Calculated properties

1. monoclinic MoNb2S6 [No. 8]: optB88-vdW (remark: doubtful: it includes the strain energy of another functional's geometry) formation enthalpy -1.2 eV atom⁻¹
2. tetragonal BaNi2O7Sn2 [No. 139]: PBEsol+SOC (remark: not the ground state) density of electronic states g(E) within roughly 0.4 eV on either side of the Fermi level 0.172 states/eV per atom, maximum site-projected spin moment 1.500 Bohr magnetons, maximum absolute m_orb over all atomic sites 0.158 Bohr magnetons